Calculated properties

With DFT (r2SCAN), we obtain for the (100) face of tetragonal Pt4Co5 in I4/mmm (7.8 Å film) a density of states within about 0.2 eV of the Fermi level of 0.776 states/eV per atom, a spin polarisation near the Fermi level of -67.21 % and a largest spin moment on one atom of 2.222 μB.

With DFT (PBEsol), we obtain for the (100) face of tetragonal In5Pt in I4/mcm (10.5 Å film) a density of states within about 0.2 eV of the Fermi level of 0.519 states/eV per atom.

With DFT (r2SCAN), we obtain for the (100) face of tetragonal AgCa2 in I4/mmm (3.7 Å film) (remark: doubtful) a density of states within about 0.2 eV of the Fermi level of 0.610 states/eV per atom.

Calculations on the (110) face of cubic AlRhRuSi in F-43m (8.3 Å film) with DFT (PBEsol) yield a density of states within about 0.2 eV of the Fermi level of 0.418 states/eV per atom.

Calculations on the (110) face of orthorhombic Zr2ScMg in Pmm2 (10.3 Å film) with DFT (PBEsol) yield a density of states within about 0.2 eV of the Fermi level of 1.363 states/eV per atom.

With DFT (r2SCAN), we obtain for tetragonal NiCuLaGe2 in P4/nmm a density of states within about 0.2 eV of the Fermi level of 0.408 states/eV per atom.

With SCAN+rVV10, we obtain for the (110) face of tetragonal Cu2PdY3 in P4/mmm (9.7 Å film) a density of states within about 0.2 eV of the Fermi level of 0.807 states/eV per atom.

Calculations on the (0001) face of hexagonal PdPt3 in P6_3/mmc (4.6 Å film) with r2SCAN+SOC yield a density of states within about 0.2 eV of the Fermi level of 1.668 states/eV per atom.